Simulation summary

Compound; Symmetry; Case; experiment; Functional; Remark; Result
PtWSi; P-62m; at 3 GPa; -; revPBE+SOC; -; DOS within ~0.2 eV of EF 0.520 states/eV per atom
FeCoPd2B2; Fmm2; on the lattice of FeCoNi2B2; -; DFT (PBEsol); -; "DOS within ~0.2 eV of EF 0.817 states/eV per atom; spin polarization near the Fermi level -36.02 %; maximum local spin moment 1.463 μB"
trigonal RuNbN2; P3m1; -; -; rSCAN; -; DOS within ~0.2 eV of EF 0.403 states/eV per atom
rhombohedral Sn2Si3C4Ge; R3m; -; -; rev-vdW-DF2; -; DOS within ~0.2 eV of EF 0.182 states/eV per atom
tetragonal Sr2HfRuO6; I4/m; -; -; DFT (PBE); -; "DOS within ~0.2 eV of EF 0.267 states/eV per atom; spin polarization near the Fermi level -97.90 %; maximum local spin moment 1.398 μB"
Ni2NCl; P-4m2; -; -; revTPSS; doubtful; DOS within ~0.2 eV of EF 0.437 states/eV per atom
W2Re; Fmmm; -; -; DFT (PBEsol); -; "DOS within ~0.2 eV of EF 0.758 states/eV per atom; avg. Fermi velocity vF 6.738 10⁵ m/s"
L10 PdMn; P4/mmm; -; PdMn (CuAuI type, P4/mmm): ordered moment = 4.4 μB (for Mn, 298 K, neutron diffraction); DFT (r2SCAN); not the ground state; "DOS within ~0.2 eV of EF 0.329 states/eV per atom; avg. Fermi velocity vF 8.037 10⁵ m/s; spin polarization near the Fermi level -14.36 %; maximum local spin moment 4.155 μB"